{"compound": "SnZnAg2Te4", "space_group": "I-4, No. 82", "system": "mobile electrons", "method": "HSE06 + SOC", "thermopower S with 1e+18 carriers/cm³ at 300 K [μV/K]": -211, "thermopower S with 1e+19 carriers/cm³ at 300 K [μV/K]": -120, "thermopower S with 1e+20 carriers/cm³ at 300 K [μV/K]": -64}
{"compound": "MgHfNi2Bi2", "space_group": "I-42d", "method": "DFT-r2SCAN", "Mg c-axis RMS displacement at 298 K [Å]": 0.094, "root-mean-square displacement of magnesium perpendicular to the c axis at 298 K [Å]": 0.100, "Hf c-axis RMS displacement at 298 K [Å]": 0.070, "root-mean-square displacement of hafnium perpendicular to the c axis at 298 K [Å]": 0.067, "Ni c-axis RMS displacement at 298 K [Å]": 0.078, "root-mean-square displacement of nickel perpendicular to the c axis at 298 K [Å]": 0.077}